compound	space group	theory	hole conductivity effective mass (directional harmonic mean) [m_e]
Mg2ScBiO6	R3, #146	LDA	2.163